Simulation summary

Task: estimate the RPBE//r2SCAN+rVV10 result for the reaction Br(g) → Br(surface) on Br-covered W(110) at a coverage of 10.6 Br atoms/nm², starting from the clean surface (A = 0.85 nm² per surface cell) (remark: r2SCAN+rVV10 missed its lab check).
Answer: mean ΔE_rxn from zero up to this coverage -2.43 eV

Task: estimate the rev-vdW-DF2//r2SCAN+rVV10 result for the reaction 1/2 N2(g) → N(surface) on N-covered Rh(111) at a coverage of 4.0 N atoms/nm², starting from the clean surface (A = 0.75 nm² per surface cell) (remark: r2SCAN+rVV10 missed its lab check; its electronic state is in doubt; r2SCAN+rVV10's magnetism here may be an artefact).
Answer: mean ΔE_rxn from zero up to this coverage -0.39 eV and coverage-averaged reaction energy, 1.3 nm⁻² → this coverage -0.34 eV

Task: estimate the HSE06//r2SCAN+rVV10 result for the reaction O(surface) + 1/2 S2(g) → S(surface) + 1/2 O2(g) on initially bare rutile SnO2(110), after replacing 2.3 O per nm² by S (A = 1.29 nm² per surface cell) (remark: not checked against measurements; sensitive to the slab's thickness).
Answer: mean ΔE_rxn from zero up to this coverage 0.99 eV

Q: What does rev-vdW-DF2//r2SCAN+rVV10 give for the reaction HBr(g) → Br(surface) + 1/2 H2(g) on clean ZrN(100) surface after uptake of 7.2 Br atoms/nm² (A = 0.84 nm² per surface cell) (remark: not checked against measurements)?
A: The mean ΔE_rxn from zero up to this coverage is -1.93 eV.

Q: What does r2SCAN+rVV10 give for the reaction H2O(g) → O(surface) + H2(g) on Ge(100)-(2×1), with one H on each dimer atom, after adsorbing 18.8 O per nm² (1.28 nm² cell) (remark: this method missed its lab check on metals; a rebuilt layer, which a real surface needn't reach)?
A: The mean ΔE_rxn from zero up to this coverage is -0.22 eV.

Task: estimate the r2SCAN+rVV10 result for the reaction 1/2 I2(g) → I(surface) on I-covered Nb(110) at a coverage of 13.0 I atoms/nm², starting from the clean surface (A = 0.92 nm² per surface cell) (remark: this method missed its lab check; a rebuilt layer, which a real surface needn't reach).
Answer: mean ΔE_rxn from zero up to this coverage -1.79 eV and coverage-averaged reaction energy, 9.8 nm⁻² → this coverage -0.57 eV

Task: estimate the rev-vdW-DF2//r2SCAN+rVV10 result for the reaction O(surface) + 1/2 S2(g) → S(surface) + 1/2 O2(g) on initially bare MgO(100) with 11.4 O per 100 Å² replaced by S (A = 1.41 nm² per surface cell) (remark: not checked against measurements; a rebuilt layer, which a real surface needn't reach; the slab may be too thin).
Answer: mean ΔE_rxn from zero up to this coverage 2.43 eV

Task: estimate the RPBE//r2SCAN+rVV10 result for the reaction 1/2 O2(g) → O(surface) on O-covered Ag(111) at a coverage of 27.8 O atoms/nm², starting from the clean surface (A = 0.86 nm² per surface cell) (remark: r2SCAN+rVV10 missed its lab check; a rebuilt layer, which a real surface needn't reach; the slab may be too thin).
Answer: mean ΔE_rxn from zero up to this coverage 0.06 eV and coverage-averaged reaction energy, 20.9 nm⁻² → this coverage 0.12 eV

Q: What does r2SCAN+rVV10 give for the reaction Br(surface) + HF(g) → F(surface) + HBr(g) on Br-capped Si(100)-(2×1) dimer surface, one Br per dimer atom, after F substitution of 1.7 Br per square nanometre (A = 1.18 nm² per surface cell) (remark: this method missed its lab check on metals)?
A: The mean ΔE_rxn from zero up to this coverage is -0.17 eV and the coverage-averaged reaction energy, 0.8 nm⁻² → this coverage is -0.17 eV.

Q: What does rev-vdW-DF2//r2SCAN+rVV10 give for the reaction 1/2 H2(g) → H(surface) on reconstructed, initially clean β-Si3N4(0001) surface with 2.7 adsorbed H atoms per nm² (A = 1.50 nm² per surface cell) (remark: not checked against measurements; its edge-sharing tetrahedra may be unusually reactive)?
A: The mean ΔE_rxn from zero up to this coverage is -1.33 eV.

Q: What does RPBE//r2SCAN+rVV10 give for the reaction 1/2 Cl2(g) → Cl(surface) on Cl-covered Au(111) at a coverage of 3.4 Cl atoms/nm², starting from the clean surface (A = 0.87 nm² per surface cell) (remark: r2SCAN+rVV10 missed its lab check)?
A: The mean ΔE_rxn from zero up to this coverage is -0.52 eV and the coverage-averaged reaction energy, 1.1 nm⁻² → this coverage is -0.51 eV.

Q: What does RPBE//r2SCAN+rVV10 give for the reaction 1/2 F2(g) → F(surface) on clean HfN(100) surface after uptake of 2.5 F atoms/nm² (A = 0.81 nm² per surface cell) (remark: not checked against measurements)?
A: The mean ΔE_rxn from zero up to this coverage is -4.97 eV and the coverage-averaged reaction energy, 1.2 nm⁻² → this coverage is -4.93 eV.

Q: What does rev-vdW-DF2//r2SCAN+rVV10 give for the reaction HCl(g) → Cl(surface) + 1/2 H2(g) on clean In0.5Ga0.5As(110) surface after uptake of 8.2 Cl atoms/nm² (A = 1.46 nm² per surface cell) (remark: r2SCAN+rVV10 missed its lab check on metals; a rebuilt layer, which a real surface needn't reach; the alloy is an ordered stand-in)?
A: The mean ΔE_rxn from zero up to this coverage is -0.80 eV.

Q: What does RPBE//r2SCAN+rVV10 give for the reaction O(surface) + 2 HF(g) → 2 F(surface) + H2O(g) on fluorinated monoclinic ZrO2 (001) slab, 7.5 bridging F per nm², 0.9 O per nm² replaced by 2 F each (A = 1.07 nm² per surface cell) (remark: not checked against measurements; a rebuilt layer, which a real surface needn't reach)?
A: The mean ΔE_rxn from zero up to this coverage is -1.27 eV.

Q: What does rev-vdW-DF2//r2SCAN+rVV10 give for the reaction 1/2 O2(g) → O(surface) on Si0.5Ge0.5(100)-(2×1), with one Cl on each dimer atom, after adsorbing 6.5 O per nm² (1.23 nm² cell) (remark: r2SCAN+rVV10 missed its lab check on metals; a rebuilt layer, which a real surface needn't reach; one random arrangement of the alloy)?
A: The coverage-averaged reaction energy, 3.3 nm⁻² → this coverage is -4.34 eV.

Task: estimate the rev-vdW-DF2//r2SCAN+rVV10 result for the reaction N(g) → N(surface) on N-covered Mo(211) at a coverage of 16.5 N atoms/nm², starting from the clean surface (A = 0.97 nm² per surface cell) (remark: r2SCAN+rVV10 missed its lab check; a rebuilt layer, which a real surface needn't reach; its electronic state is in doubt; r2SCAN+rVV10's magnetism here may be an artefact).
Answer: mean ΔE_rxn from zero up to this coverage -6.45 eV

Task: estimate the HSE06//r2SCAN+rVV10 result for the reaction O(surface) + 2 HBr(g) → 2 Br(surface) + H2O(g) on bromine-modified α-Al2O3(1-102) (1.6 O/nm² of the bare surface replaced, each by 2 Br) (A = 1.22 nm² per surface cell) (remark: not checked against measurements; a rebuilt layer, which a real surface needn't reach).
Answer: mean ΔE_rxn from zero up to this coverage -1.09 eV and coverage-averaged reaction energy, 0.8 nm⁻² → this coverage -1.31 eV

Q: What does HSE06//r2SCAN+rVV10 give for the reaction O(surface) + F2(g) → 2 F(surface) + 1/2 O2(g) on fluorinated anatase TiO2 (001) surface bearing 4.7 terminal F/nm², after 4.7 O/nm² were each substituted by 2 F (A = 1.28 nm² per surface cell) (remark: not checked against measurements; a rebuilt layer, which a real surface needn't reach)?
A: The mean ΔE_rxn from zero up to this coverage is -4.36 eV.

Task: estimate the RPA@PBEsol//r2SCAN+rVV10 result for the reaction H(surface) + HBr(g) → Br(surface) + H2(g) on H-covered 4H-SiC(0001) face (H:Si = 1:1 in the top layer) after 1.0 H per nm² are replaced by Br (A = 0.98 nm² per surface cell) (remark: r2SCAN+rVV10 missed its lab check on metals; on the hexagonally stacked one of this polytype's two terraces).
Answer: mean ΔE_rxn from zero up to this coverage -0.93 eV

Task: estimate the rev-vdW-DF2//r2SCAN+rVV10 result for the reaction 2 N(surface) + 3 H2O(g) → 3 O(surface) + 2 NH3(g) on initially bare GaN(10-10), after replacing 2 N by 3 O at 4.1 places per nm² (A = 0.99 nm² per surface cell) (remark: not checked against measurements).
Answer: mean ΔE_rxn from zero up to this coverage -2.74 eV and coverage-averaged reaction energy, 3.0 nm⁻² → this coverage -2.40 eV

Task: estimate the r2SCAN+rVV10 result for the reaction 1/2 F2(g) → F(surface) on clean GaAs(110) surface after uptake of 17.7 F atoms/nm² (A = 1.35 nm² per surface cell) (remark: this method missed its lab check on metals; a rebuilt layer, which a real surface needn't reach).
Answer: mean ΔE_rxn from zero up to this coverage -3.44 eV and coverage-averaged reaction energy, 13.3 nm⁻² → this coverage -3.15 eV

Task: estimate the HSE06//r2SCAN+rVV10 result for the reaction HCl(g) → HCl(surface, split or whole) on rearranged form of hydroxylated tetragonal SrTiO3(001), SrO-ended, with OH that bridge two Sr and lattice OH, after adsorbing 0.8 HCl per nm² (1.21 nm² cell) (remark: not checked against measurements; a rebuilt layer, which a real surface needn't reach).
Answer: mean ΔE_rxn from zero up to this coverage -1.88 eV

Task: estimate the r2SCAN+rVV10 result for the reaction HF(g) → HF(surface, split or whole) on initially bare diamond(100), with symmetric dimers (2×1), after adsorbing 1.0 HF per nm² (A = 1.01 nm² per surface cell) (remark: this method missed its lab check on metals; r2SCAN+rVV10's magnetism here may be an artefact).
Answer: mean ΔE_rxn from zero up to this coverage -3.28 eV

Task: estimate the RPBE//r2SCAN+rVV10 result for the reaction HBr(g) → Br(surface) + 1/2 H2(g) on clean InP(110) surface after uptake of 5.4 Br atoms/nm² (A = 1.47 nm² per surface cell) (remark: r2SCAN+rVV10 missed its lab check on metals; a rebuilt layer, which a real surface needn't reach).
Answer: mean ΔE_rxn from zero up to this coverage -0.76 eV